* single Fe atom on free-standing ML 1H-WS<sub>2</sub> with a pair of nearest-neighbour vacant S columns: RPBE on r2SCAN+rVV10 geometries (remark: the same calculation in r2SCAN+rVV10 missed its lab check) binding energy (at its deepest site, against the free atom, positive if bound) 3.24 eV, energy relative to the free atom (at the transition state for passing through) -1.04 eV, energy relative to an adatom on the pristine sheet (at its deepest site) -2.03 eV, energy relative to an adatom on the pristine sheet (at the transition state for passing through) 0.18 eV
* lone K atom on free-standing graphene with a six-atom hole made by deleting a single ring: RPBE on r2SCAN+rVV10 geometries (remark: the same calculation in r2SCAN+rVV10 missed its lab check) binding energy (at its deepest site, against the free atom, positive if bound) 2.86 eV, energy relative to the free atom (at the transition state for passing through) -2.67 eV, energy relative to an adatom on the pristine sheet (at its deepest site) -1.98 eV, energy relative to an adatom on the pristine sheet (at the transition state for passing through) -1.79 eV